DFT results

formula; system; theory; remark; result
gaseous AlHCl; name: chlorohydridoaluminium; ωB97M-V//ωB97X-D3(BJ); -; "Al 3p share of the extra electron's orbital in the relaxed anion 39 %; Al 3s share of the extra electron's orbital in the relaxed anion 35 %; H 1s share of the extra electron's orbital in the relaxed anion 14 %; Cl 3p share of the extra electron's orbital in the relaxed anion 8 %; share of the extra electron's orbital in the relaxed anion that lies outside the free atoms' occupied shells 4 %; root-mean-square radius of the extra electron's orbital in the relaxed anion 2.0 Å"
gaseous AlMe2(OEt); name: ethoxodimethylaluminium; ωB97M-V//ωB97X-D3(BJ); the ion is at best metastable; "Al 3p share of the extra electron's orbital in the relaxed anion 45 %; Al 3s share of the extra electron's orbital in the relaxed anion 17 %; H 1s share of the extra electron's orbital in the relaxed anion 7 %; C 2p share of the extra electron's orbital in the relaxed anion 5 %; C 2s share of the extra electron's orbital in the relaxed anion 4 %; share of the extra electron's orbital in the relaxed anion that lies outside the free atoms' occupied shells 18 %"
gaseous AlEt2; name: diethylaluminium; ωB97M-V//ωB97X-D3(BJ); -; "Al 3p share of the extra electron's orbital in the relaxed anion 38 %; Al 3s share of the extra electron's orbital in the relaxed anion 31 %; C 2p share of the extra electron's orbital in the relaxed anion 12 %; H 1s share of the extra electron's orbital in the relaxed anion 6 %; C 2s share of the extra electron's orbital in the relaxed anion 4 %; share of the extra electron's orbital in the relaxed anion that lies outside the free atoms' occupied shells 9 %"
gaseous AlH2(iBu); name: dihydrido(isobutyl)aluminium; ωB97M-V//ωB97X-D3(BJ); -; "Al 3p share of the extra electron's orbital in the relaxed anion 74 %; Al 3s share of the extra electron's orbital in the relaxed anion 11 %; H 1s share of the extra electron's orbital in the relaxed anion 6 %; share of the extra electron's orbital in the relaxed anion that lies outside the free atoms' occupied shells 5 %; root-mean-square radius of the extra electron's orbital in the relaxed anion 2.3 Å"
gaseous AlMeI2; name: diiodo(methyl)aluminium; ωB97M-V//ωB97X-D3(BJ); -; "Al 3p share of the extra electron's orbital in the relaxed anion 35 %; Al 3s share of the extra electron's orbital in the relaxed anion 28 %; I 5p share of the extra electron's orbital in the relaxed anion 19 %; C 2p share of the extra electron's orbital in the relaxed anion 5 %; share of the extra electron's orbital in the relaxed anion that lies outside the free atoms' occupied shells 9 %; root-mean-square radius of the extra electron's orbital in the relaxed anion 2.3 Å"